First-principles data

crystal, symmetry, method, remark, result, measured
ordered VS₀.₅Se₁.₅, P3m1, DFT (LDA), doubtful: it includes the strain energy of another functional's geometry, E_f -0.8 eV per atom, -
HfSn₃S₈, R3̄m, DFT (PBEsol), doubtful: it includes the strain energy of another functional's geometry, E_f -0.7 eV per atom, -
2H-Ge, -, AM05, -, bulk modulus B 69 GPa, Ge (Fd-3m): bulk modulus 77.2 GPa (isothermal)
PdNi, R3̄m, DFT (PBEsol), -, magnetic moment 0.5 Bohr magnetons per atom, -